{"compound": "KInCl2", "space_group": "R-3m", "method": "PET-OMat-S (machine-learned potential)", "elastic constant C11 [GPa]": 8.93, "elastic constant C12 [GPa]": 4.62, "elastic constant C13 [GPa]": 7.05, "elastic constant C33 [GPa]": 36.27, "elastic constant C44 [GPa]": -2.64}
{"compound": "Na3Ag3Sb2", "space_group": "R-3m", "system": "uniaxially strained by -1% along [0001]", "method": "HSE06", "calculated smallest direct gap [eV]": 1.073, "energy relative to the unstrained cell [meV/atom]": 0.328, "uniaxial stress, positive in tension [GPa]": -0.398}
{"compound": "Si5C", "space_group": "Imm2", "system": "1.5 GPa", "method": "GFN1-xTB (tight binding)", "remark": "doubtful: so small a gap may close between the k-points", "calculated band gap [eV]": 0.08}
{"compound": "Ti2IrSi5", "space_group": "C222", "system": "lattice fixed to that of Ti2IrAl5", "method": "rev-vdW-DF2", "density of states within about 0.2 eV of the Fermi level [states/eV per atom]": 0.569}